Relaxed structures from a DFT study of an O vacancy near the interface of Al2O3 on In-terminated InP(001)

They can include metastable forms and reference structures, such as a clean host or a free molecule. Learned potentials proposed many of the starting structures, and made any amorphous part.

A periodic cell (Al58H2In56O97P48, charge +2), relaxed in r2SCAN:
261
Lattice="11.8136 0 0 0 11.8136 0 0.3338 0.4991 31.6408" pbc="T T T"
In 0.465 0.135 0.032
In 6.405 5.673 0.055
O 7.965 10.924 0.079
In 2.749 3.319 0.244
In 11.555 6.303 0.182
In 9.034 3.074 0.313
In 6.102 0.043 0.417
In 8.923 9.246 0.902
In 2.914 9.075 0.958
P 4.504 4.73 1.589
P 7.41 1.764 1.749
P 7.308 7.493 1.74
P 1.53 1.697 1.794
P 10.341 4.69 1.754
P 1.373 7.408 1.868
P 10.65 10.786 1.857
P 4.551 10.622 1.977
In 8.979 0.294 3.228
In 0.039 3.186 3.211
In 5.898 3.268 3.183
In 3.075 6.079 3.248
In 8.845 6.122 3.262
In 0.053 9.12 3.315
In 2.984 0.32 3.351
In 5.969 8.99 3.35
P 4.536 1.757 4.742
P 1.565 4.616 4.701
P 7.394 4.65 4.744
P 10.373 7.593 4.716
P 7.503 10.557 4.679
P 10.383 1.773 4.758
P 4.439 7.59 4.792
P 1.57 10.563 4.783
In 6.013 0.22 6.166
In 11.864 0.249 6.192
In 3.023 3.18 6.223
In 8.899 3.21 6.228
In 0.086 6.126 6.158
In 5.961 6.132 6.237
In 8.937 9.091 6.201
In 3.016 9.105 6.271
P 1.545 1.702 7.685
P 7.453 1.695 7.691
P 4.489 4.653 7.705
P 10.419 4.676 7.67
P 1.529 7.598 7.69
P 7.452 7.627 7.683
P 4.531 10.586 7.685
P 10.406 10.569 7.677
In 3.034 0.236 9.148
In 11.882 3.186 9.144
In 8.955 6.16 9.134
In 11.869 9.086 9.147
In 8.938 0.224 9.156
In 5.98 3.18 9.156
In 3.018 6.134 9.157
In 5.984 9.1 9.16
P 4.503 1.711 10.64
P 10.428 1.694 10.634
P 1.528 4.677 10.638
P 7.485 4.673 10.604
P 4.521 7.591 10.629
P 1.538 10.569 10.613
P 7.464 10.564 10.647
P 10.414 7.614 10.656
In 3.005 9.066 12.036
In 11.887 0.208 12.118
In 6.011 0.26 12.099
In 3.013 3.199 12.072
In 8.962 3.204 12.065
In 6.039 6.146 12.096
In 11.886 6.14 12.136
In 8.924 9.076 12.112
P 4.55 4.64 13.535
P 4.5 10.529 13.481
P 1.539 1.739 13.571
P 7.503 1.76 13.563
P 10.419 4.639 13.62
P 1.548 7.65 13.607
P 10.369 10.558 13.607
P 7.505 7.588 13.652
In 3.115 6.16 14.942
In 3.053 12.024 14.906
In 5.989 3.174 15.045
In 6.014 9.173 14.99
In 8.945 0.292 15.063
In 11.847 3.137 15.102
In 8.951 6.053 15.138
In 11.796 9.049 15.078
P 4.707 1.432 16.426
P 1.726 4.6 16.404
P 1.421 10.731 16.403
P 4.612 7.599 16.48
P 7.339 10.754 16.497
P 7.43 4.586 16.649
P 10.41 1.672 16.67
P 10.514 7.435 16.693
In 2.937 9.09 17.505
In 3.148 2.897 17.627
In 8.861 9.1 17.58
In 0.609 6.09 18.05
In 6.335 6.441 17.984
In 0.339 0.48 18.17
In 8.834 3.017 18.166
In 6.054 0.358 18.451
O 1.429 7.924 18.475
O 7.303 8.124 18.629
O 1.52 2.107 18.73
O 7.759 1.44 19.186
O 4.436 3.375 19.19
H 9.585 4.061 19.329
O 2.6 10.175 19.349
O 8.604 10.246 19.413
O 3.457 6.123 19.718
O 4.292 0.722 19.772
O 0.715 4.796 19.803
Al 1.241 9.039 19.806
O 5.566 10.267 19.783
Al 7.08 9.341 19.902
Al 4.605 4.883 20.027
O 6.123 5.83 20.025
Al 1.121 3.055 20.137
O 11.298 9.273 20.081
O 11.533 11.785 20.125
Al 10.03 10.778 20.347
Al 3.924 10.884 20.325
Al 4.341 2.274 20.746
O 11.403 2.575 20.871
Al 7.91 1.496 20.985
O 6.207 2.238 21.196
O 2.544 3.027 21.207
Al 3.138 6.911 21.209
O 2.181 8.363 21.161
O 9.542 0.586 21.389
Al 0.585 5.498 21.381
O 7.112 8.336 21.402
O 4.727 4.081 21.629
Al 6.2 6.778 21.554
O 11.718 7.045 21.601
O 8.459 3.158 21.734
Al 10.861 8.625 21.696
Al 11.365 0.96 21.752
O 9.48 9.896 21.817
Al 10.211 3.287 22.045
O 3.155 10.686 22.017
O 2.206 5.663 22.141
O 7.234 11.969 22.079
Al 6.627 3.758 22.195
O 4.569 7.014 22.225
O 10.957 4.844 22.332
O 4.202 1.246 22.354
O 1.184 0.913 22.551
Al 3.092 4.113 22.619
O 6.855 5.539 22.68
O 9.656 7.647 22.698
Al 2.098 9.335 22.668
O 0.274 9.387 22.727
Al 5.889 1.103 22.801
Al 8.268 8.743 22.775
Al 8.844 11.483 22.981
Al 2.808 12.167 23.01
Al 10.77 6.423 23.065
O 10.947 2.259 23.29
O 10.689 11.615 23.607
O 6.354 2.761 23.662
O 1.588 3.78 23.761
O 2.762 8.135 23.823
O 8.653 1.189 24.041
Al 1.01 2.093 23.953
O 4.184 4.79 23.951
O 8.335 10.074 23.996
Al 3.721 6.608 24.126
O 7.468 7.797 24.065
Al 11.74 10.35 24.167
Al 6.702 6.313 24.341
O 1.756 10.442 24.326
O 2.709 1.283 24.542
O 11.691 6.426 24.545
O 6.057 0.433 24.554
Al 10.272 1.217 24.784
Al 7.218 1.75 24.824
Al 1.111 5.125 24.9
O 5.182 7.003 25.033
Al 5.143 4.293 25.343
O 6.943 4.846 25.327
Al 2.299 9.042 25.281
O 11.962 1.53 25.387
O 2.549 5.979 25.424
Al 8.032 8.947 25.402
O 10.888 9.517 25.457
O 6.252 9.539 25.733
O 9.307 7.496 25.801
O 10.082 3.759 25.918
Al 11.237 7.736 25.893
Al 5.986 11.237 26.031
Al 3.598 1.329 26.081
O 4.671 2.795 26.126
Al 8.386 4.059 26.201
O 7.694 2.462 26.316
Al 5.259 8.244 26.445
O 1.143 8.293 26.362
O 3.587 8.935 26.405
O 9.625 12.218 26.352
O 1.01 4.294 26.454
O 4.478 11.765 26.742
O 4.596 5.174 26.915
Al 10.184 10.5 26.934
Al 0.626 1.051 26.991
O 8.546 9.684 26.975
Al 2.63 5.081 27.133
Al 11.306 3.709 27.198
O 11.045 6.51 27.22
O 11.972 11.221 27.194
O 2.296 1.432 27.31
Al 9.261 6.618 27.327
O 6.687 7.361 27.26
O 6.856 12.049 27.382
Al 8.378 1.19 27.546
O 8.527 5.053 27.643
Al 2.497 8.116 27.695
Al 4.797 3.559 27.894
O 11.367 2.075 27.959
O 1.949 6.433 28.119
Al 5.664 6.186 28.21
O 4.28 7.526 28.192
O 3.068 3.778 28.321
Al 7.679 8.805 28.334
O 10.781 9.456 28.449
Al 5.33 12.117 28.539
O 4.827 2.011 28.646
Al 12.092 6.155 28.573
O 6.056 9.549 28.604
O 6.165 4.477 28.659
O 8.648 2.592 28.755
O 11.656 4.462 28.819
O 8.873 7.456 28.769
O 1.919 9.528 28.803
Al 0.354 10.446 28.759
Al 3.007 1.89 28.946
O 9.199 12.035 28.922
Al 7.874 4.135 29.068
O 3.637 11.894 29.329
Al 10.506 1.353 29.378
Al 5.114 8.427 29.522
Al 10.054 8.407 29.733
O 11.532 7.164 29.819
O 8.452 9.523 29.834
O 11.72 11.825 29.834
O 5.976 6.931 29.921
Al 2.962 10.446 29.935
Al 8.054 11.201 29.99
O 6.429 11.964 29.995
O 1.687 2.178 30.117
Al 0.53 3.529 30.187
O 4.044 9.215 30.617
O 10.859 2.545 30.728
O 8.075 4.744 30.728
H 4.242 3.062 30.821
O 1.27 4.773 31.193
O 2.048 10.801 31.382
O 10.411 8.453 31.475

A periodic cell (Al58H2In56O97P48), relaxed in r2SCAN:
261
Lattice="11.8136 0 0 0 11.8136 0 0.3338 0.4991 31.6408" pbc="T T T"
In 11.458 6.206 0.146
In 9.049 3.012 0.298
In 6.188 11.701 0.348
In 2.688 3.448 0.354
In 2.956 8.995 0.939
In 8.938 9.164 0.968
P 4.351 4.943 1.625
P 7.348 1.726 1.691
P 1.448 1.709 1.767
P 10.254 4.675 1.794
P 1.282 7.418 1.823
P 7.164 7.623 1.802
P 10.611 10.802 1.847
P 4.534 10.627 1.946
In 5.769 3.356 3.041
In 8.908 0.301 3.232
In 11.8 3.21 3.235
In 8.706 6.195 3.218
In 2.944 0.35 3.3
In 2.895 6.057 3.322
In 11.829 9.14 3.308
In 5.985 9.098 3.446
P 4.473 1.822 4.708
P 7.297 4.665 4.702
P 10.293 7.632 4.718
P 10.309 1.793 4.767
P 1.41 4.647 4.824
P 4.345 7.652 4.786
P 1.529 10.604 4.778
P 7.441 10.685 4.808
In 5.925 0.346 6.218
In 11.811 0.284 6.191
In 2.964 3.216 6.231
In 8.814 3.263 6.207
In 5.874 6.176 6.194
In 11.769 6.192 6.227
In 8.882 9.139 6.224
In 2.966 9.151 6.288
P 1.48 1.743 7.714
P 7.387 1.79 7.749
P 4.428 4.706 7.723
P 10.302 4.717 7.723
P 1.455 7.665 7.727
P 7.373 7.662 7.69
P 10.355 10.62 7.712
P 4.457 10.658 7.723
In 2.962 0.291 9.194
In 8.881 0.29 9.172
In 11.814 3.241 9.16
In 5.917 3.269 9.206
In 2.954 6.192 9.168
In 8.854 6.215 9.18
In 5.923 9.155 9.167
In 11.816 9.152 9.193
P 4.44 1.779 10.682
P 10.365 1.756 10.678
P 1.465 4.737 10.663
P 7.402 4.747 10.694
P 4.456 7.653 10.661
P 10.353 7.665 10.689
P 1.471 10.635 10.685
P 7.409 10.62 10.669
In 5.96 0.321 12.122
In 2.953 3.273 12.111
In 8.912 3.275 12.117
In 2.945 9.117 12.086
In 8.879 9.144 12.138
In 11.824 0.288 12.182
In 5.947 6.222 12.17
In 11.832 6.2 12.174
P 4.447 10.596 13.517
P 1.477 1.838 13.629
P 7.446 1.821 13.606
P 4.449 4.719 13.619
P 10.377 4.703 13.679
P 1.498 7.695 13.669
P 7.472 7.653 13.686
P 10.32 10.609 13.664
In 3.012 0.305 14.932
In 5.967 9.225 15.004
In 8.904 0.364 15.103
In 5.926 3.245 15.08
In 2.989 6.184 15.087
In 11.753 9.095 15.146
In 11.835 3.258 15.204
In 8.928 6.141 15.197
P 1.402 10.795 16.421
P 4.628 1.54 16.473
P 4.618 7.629 16.504
P 7.28 10.813 16.521
P 1.549 4.768 16.644
P 10.399 1.714 16.707
P 7.4 4.643 16.68
P 10.476 7.508 16.785
In 2.963 9.163 17.472
In 8.808 9.17 17.601
In 3.058 3.021 17.671
In 6.332 6.493 18.045
In 0.326 0.503 18.216
In 8.835 3.083 18.173
In 6.053 0.413 18.437
O 1.506 7.981 18.426
In 0.418 6.231 18.485
O 7.323 8.144 18.712
O 1.53 2.089 18.815
O 7.745 1.51 19.179
O 4.449 3.391 19.203
H 9.571 4.121 19.356
O 2.68 10.197 19.352
O 8.619 10.285 19.444
O 3.441 6.085 19.749
O 4.353 0.72 19.789
Al 1.329 9.052 19.787
O 5.62 10.248 19.89
O 0.696 4.685 19.974
Al 4.632 4.893 20.049
Al 7.132 9.343 20.006
O 11.427 9.385 20.031
O 6.14 5.851 20.098
Al 1.117 3 20.247
O 11.521 11.844 20.16
Al 3.991 10.876 20.347
Al 10.114 10.699 20.356
Al 4.348 2.293 20.736
O 11.657 6.977 20.71
Al 7.909 1.541 20.966
O 11.376 2.557 20.967
O 6.214 2.313 21.2
O 2.596 3.014 21.234
Al 3.096 6.858 21.234
O 2.246 8.36 21.159
O 9.501 0.554 21.378
Al 0.404 5.547 21.476
O 7.166 8.291 21.51
Al 10.966 8.391 21.54
O 4.74 4.135 21.66
Al 6.204 6.767 21.655
O 9.601 9.621 21.691
Al 11.332 0.9 21.828
O 8.476 3.177 21.786
O 3.186 10.679 22.025
Al 10.228 3.305 22.113
O 7.23 12.056 22.089
Al 6.636 3.82 22.228
O 2.083 5.7 22.202
O 4.209 1.257 22.331
O 4.538 6.964 22.259
O 1.208 0.93 22.519
O 10.842 4.928 22.525
Al 3.074 4.141 22.608
O 9.861 7.454 22.734
Al 8.493 8.643 22.742
O 0.33 9.125 22.702
Al 2.147 9.3 22.67
Al 5.881 1.166 22.772
O 6.922 5.589 22.804
Al 8.855 11.642 22.966
Al 2.818 12.174 22.962
O 10.97 2.256 23.352
O 10.739 11.537 23.385
O 6.331 2.789 23.672
O 1.615 3.728 23.749
Al 10.244 6.109 23.764
O 8.343 10.159 23.792
O 2.906 8.206 23.873
Al 1.029 2.04 23.955
O 4.154 4.787 23.957
Al 11.695 10.224 24.022
O 8.69 1.254 24.072
Al 3.848 6.644 24.133
O 7.777 7.824 24.235
O 1.714 10.427 24.266
O 6.041 0.462 24.512
O 2.728 1.25 24.515
O 11.826 6.432 24.525
Al 6.933 6.33 24.582
Al 7.202 1.763 24.821
Al 1.231 5.107 24.843
Al 10.263 1.487 24.944
O 5.309 7.066 25.016
O 9.164 5.778 25.194
Al 7.805 9.299 25.194
Al 5.155 4.218 25.278
Al 2.488 9.19 25.285
O 12.034 1.384 25.382
O 6.88 4.718 25.358
O 2.61 6.006 25.438
O 10.911 9.295 25.352
O 6.141 9.64 25.571
O 10.169 3.225 25.776
Al 11.701 7.739 25.81
Al 8.526 4.031 25.932
Al 5.864 11.305 25.968
Al 3.551 1.345 26.064
O 4.687 2.731 26.096
O 7.759 2.426 26.299
O 9.638 12.064 26.256
O 1.013 4.272 26.385
O 1.37 8.383 26.361
O 3.7 9.042 26.483
Al 5.34 8.305 26.551
O 8.617 9.397 26.741
O 4.405 11.78 26.729
O 4.637 5.106 26.874
Al 10.206 10.377 26.925
Al 0.657 0.883 26.991
O 11.069 6.626 27.026
O 6.836 7.147 27.02
Al 11.379 3.493 27.119
Al 2.688 5.079 27.125
Al 9.324 6.319 27.067
O 11.992 11.054 27.171
O 2.284 1.413 27.306
O 6.826 11.982 27.294
Al 8.41 1.01 27.438
O 8.857 4.715 27.521
Al 2.597 8.088 27.706
Al 4.863 3.497 27.842
O 11.389 1.908 27.931
Al 5.798 6.041 28.088
O 1.91 6.416 28.067
O 4.304 7.375 28.102
Al 7.705 8.502 28.122
O 6.024 9.232 28.189
O 3.117 3.743 28.269
O 10.77 9.331 28.406
O 6.359 4.328 28.469
Al 12.045 6.083 28.47
O 8.965 7.256 28.463
Al 5.299 12.1 28.514
O 4.853 1.986 28.67
O 8.782 2.253 28.721
O 11.654 4.369 28.682
O 9.228 11.72 28.736
O 1.931 9.448 28.829
Al 0.334 10.327 28.787
Al 3.009 1.894 28.949
Al 8.07 3.864 28.884
Al 10.4 1.24 29.323
O 3.631 11.859 29.286
Al 5.177 8.278 29.429
Al 9.992 8.228 29.627
O 8.326 9.259 29.621
O 6.149 6.845 29.7
O 11.435 7.016 29.746
Al 8.056 10.958 29.848
O 11.673 11.715 29.814
Al 3 10.398 29.92
O 6.416 11.705 29.882
O 1.653 2.124 30.056
Al 0.476 3.453 30.137
O 8.51 4.522 30.395
O 4.156 9.175 30.505
O 10.857 2.419 30.682
H 4.077 3.177 30.816
O 1.155 4.742 31.131
O 10.306 8.375 31.373
O 2.092 10.763 31.36
O 8.358 11.264 31.541
In 0.778 0.597 31.626
In 7.049 5.937 31.572

A periodic cell (Al58H2In56O97P48, charge +2), relaxed in r2SCAN:
261
Lattice="11.8136 0 0 0 11.8136 0 0.3338 0.4991 31.6408" pbc="T T T"
In 0.442 0.169 0.078
In 11.46 6.337 0.084
O 7.867 10.885 0.126
In 2.68 3.367 0.212
In 6.369 5.722 0.175
In 9.004 3.078 0.317
In 6.027 0.05 0.477
In 8.917 9.265 0.927
In 2.872 9.139 1.091
P 4.45 4.731 1.61
P 10.321 4.722 1.726
P 1.509 1.757 1.81
P 7.383 1.776 1.763
P 1.302 7.41 1.831
P 7.321 7.527 1.81
P 10.624 10.821 1.869
P 4.526 10.667 2.089
In 8.956 0.33 3.248
In 11.831 3.241 3.219
In 5.877 3.291 3.198
In 3.026 6.107 3.24
In 8.856 6.135 3.296
In 0.034 9.134 3.315
In 2.951 0.391 3.398
In 5.974 9.022 3.409
P 1.548 4.651 4.719
P 10.372 7.62 4.739
P 7.509 10.593 4.713
P 4.531 1.799 4.776
P 10.375 1.809 4.76
P 7.386 4.669 4.754
P 4.412 7.605 4.792
P 1.548 10.588 4.784
In 6.015 0.258 6.189
In 11.858 0.284 6.198
In 3.021 3.23 6.243
In 8.899 3.241 6.243
In 0.092 6.166 6.183
In 5.954 6.162 6.24
In 8.945 9.124 6.224
In 3.014 9.141 6.273
P 1.552 1.731 7.684
P 7.465 1.725 7.707
P 4.499 4.687 7.721
P 10.426 4.705 7.677
P 1.543 7.633 7.703
P 7.455 7.654 7.681
P 4.537 10.613 7.688
P 10.418 10.602 7.689
In 3.052 0.275 9.147
In 11.902 3.221 9.147
In 8.969 6.198 9.135
In 8.957 0.258 9.17
In 5.998 3.216 9.167
In 3.038 6.175 9.171
In 6.003 9.135 9.164
In 11.89 9.125 9.157
P 4.53 1.737 10.64
P 10.458 1.726 10.634
P 1.555 4.704 10.639
P 7.508 4.711 10.602
P 4.553 7.625 10.632
P 1.57 10.603 10.611
P 10.437 7.645 10.653
P 7.491 10.59 10.651
In 3.049 9.111 12.033
In 11.929 0.247 12.114
In 6.044 0.29 12.103
In 3.054 3.235 12.073
In 9.001 3.251 12.053
In 6.075 6.184 12.103
In 11.918 6.177 12.131
In 8.955 9.104 12.118
P 7.54 1.809 13.54
P 4.592 4.675 13.535
P 4.554 10.547 13.487
P 1.593 1.764 13.565
P 10.454 4.679 13.611
P 1.605 7.676 13.584
P 10.419 10.589 13.593
P 7.546 7.614 13.659
In 3.119 0.242 14.902
In 3.179 6.214 14.946
In 8.995 0.344 15.019
In 6.05 3.224 15.043
In 11.869 9.084 15.046
In 6.052 9.181 15.019
In 11.911 3.188 15.071
In 8.985 6.074 15.15
P 4.769 1.483 16.411
P 1.782 4.646 16.383
P 1.52 10.724 16.389
P 7.392 10.816 16.449
P 4.693 7.58 16.52
P 10.473 1.718 16.609
P 7.473 4.617 16.68
P 10.59 7.466 16.653
In 3.012 9.073 17.521
In 8.94 9.154 17.465
In 3.251 2.988 17.613
In 0.647 6.121 18.029
In 0.424 0.532 18.052
In 8.915 3.036 18.142
In 6.402 6.428 18.128
In 6.117 0.405 18.422
O 7.334 8.205 18.444
O 1.512 7.913 18.518
O 1.595 2.158 18.659
O 7.893 1.407 19.127
O 4.542 3.441 19.18
H 9.69 4.089 19.281
O 8.739 10.227 19.341
O 2.704 10.137 19.378
O 4.322 0.743 19.718
O 3.606 6.136 19.736
O 5.657 10.333 19.724
O 0.795 4.832 19.784
Al 7.159 9.37 19.762
Al 1.362 9.018 19.861
O 11.615 11.803 19.981
Al 1.21 3.093 20.072
Al 4.769 4.918 20.098
O 6.274 5.863 20.197
O 11.437 9.288 20.158
Al 10.155 10.735 20.292
Al 4.011 10.905 20.312
Al 4.425 2.293 20.693
O 11.489 2.604 20.804
Al 8.011 1.451 20.925
O 6.293 2.19 21.084
O 2.605 3.008 21.168
Al 3.243 6.884 21.23
O 2.267 8.328 21.236
O 7.239 8.349 21.184
O 9.69 0.508 21.37
Al 0.649 5.485 21.379
Al 11.483 0.974 21.567
O 4.802 4.019 21.643
O 11.724 7.011 21.599
O 8.562 3.077 21.671
Al 10.95 8.619 21.751
O 9.575 9.867 21.786
Al 6.391 6.848 21.889
Al 10.286 3.238 22.028
O 3.229 10.667 22.045
O 7.342 11.91 21.988
O 2.265 5.638 22.141
Al 6.721 3.7 22.166
O 4.272 1.226 22.277
O 11.022 4.798 22.345
O 4.627 6.934 22.311
O 1.217 0.831 22.488
Al 3.151 4.056 22.609
Al 8.284 8.721 22.602
Al 5.963 1.025 22.681
O 7.029 5.372 22.797
O 9.699 7.652 22.796
O 0.374 9.304 22.813
Al 2.206 9.307 22.752
Al 2.878 0.386 22.94
Al 8.953 11.394 22.931
Al 10.79 6.381 23.045
O 11.004 2.143 23.219
O 6.433 2.611 23.521
O 7.101 7.729 23.517
O 1.591 3.704 23.696
O 10.704 11.441 23.799
Al 0.985 2.02 23.901
O 2.939 8.141 23.918
O 8.303 9.967 23.896
O 8.729 1.071 23.975
O 4.173 4.714 23.96
Al 3.828 6.533 24.058
Al 11.811 10.216 24.272
O 2.706 1.275 24.486
Al 7.062 6.218 24.51
O 11.743 6.386 24.524
O 1.809 10.349 24.458
O 6.099 12.127 24.46
Al 7.268 1.642 24.668
Al 10.274 1.078 24.814
Al 1.165 5.035 24.823
O 5.303 6.761 25.063
Al 7.832 8.912 25.231
O 11.933 1.541 25.387
O 2.549 5.931 25.39
Al 2.464 8.999 25.396
O 10.844 9.235 25.434
Al 5.088 4.487 25.467
O 6.896 4.679 25.495
O 8.315 7.122 25.573
O 6.145 9.479 25.615
Al 11.559 7.653 25.859
Al 3.585 1.394 26.048
Al 5.934 11.215 25.985
O 9.92 3.655 26.067
O 7.626 2.197 26.196
O 4.56 2.923 26.165
Al 5.284 8.094 26.277
O 0.919 4.263 26.389
O 1.25 8.309 26.45
O 9.589 12.068 26.406
Al 8.238 3.794 26.581
O 3.669 8.682 26.599
O 4.429 11.774 26.647
O 8.466 9.497 26.82
Al 10.11 10.328 26.839
Al 0.618 0.948 26.943
Al 11.264 3.565 27.146
Al 2.508 5.042 27.148
O 4.428 5.265 27.076
O 10.753 6.654 27.057
O 11.997 11.096 27.076
Al 8.933 6.668 27.2
O 2.258 1.399 27.263
O 6.809 11.87 27.432
Al 8.262 1.128 27.531
O 6.351 7.418 27.494
O 8.324 5.15 27.739
Al 2.48 8.009 27.906
O 11.369 1.958 27.955
Al 4.665 3.578 27.969
O 1.695 6.369 28.052
O 2.913 3.73 28.349
Al 7.479 8.87 28.319
O 8.212 2.789 28.401
Al 11.81 6.13 28.434
O 10.694 9.457 28.381
Al 5.373 6.253 28.481
O 4.738 1.964 28.603
Al 5.263 12.034 28.56
O 11.52 4.419 28.725
O 8.704 7.542 28.666
O 5.875 9.663 28.691
Al 0.323 10.368 28.683
O 3.95 7.408 28.78
Al 2.923 1.832 28.921
O 5.904 4.559 28.89
O 1.86 9.469 28.916
O 9.085 0.472 29.065
Al 7.646 4.265 29.14
O 3.535 11.855 29.296
Al 10.633 1.22 29.407
Al 9.896 8.438 29.649
O 11.291 7.1 29.724
Al 5.033 8.506 29.694
O 8.377 9.643 29.705
O 11.747 11.702 29.813
Al 2.881 10.459 30.036
Al 7.97 11.289 30.029
O 6.348 12.042 30.048
O 1.588 2.13 30.096
Al 0.472 3.532 30.11
O 6.015 7.079 30.086
O 10.8 2.527 30.665
H 4.144 3.076 30.789
O 7.994 4.757 30.803
O 4.039 9.365 30.797
O 1.189 4.774 31.126
O 10.337 8.522 31.375
O 2.023 10.865 31.496
